| compound | space group | system | functional | remark | result |
|---|---|---|---|---|---|
| Hf2Ni2InSb | I-42d | (111) surface, no spin | r2SCAN | may be polar | γ_surf 2.01 J/m^2 |
| Bi₄CsGaTa₉W₄ | Pmma | (001) surface | r2SCAN | - | γ_surf 0.19 J/m^2 |
| AuSc2GaO5 | P-6m2 | - | r2SCAN | - | net spin moment 0.00 μB per atom |
| FeTcTi₂ | P4/mmm | (102) surface | r2SCAN | - | γ_surf 2.47 J/m^2 |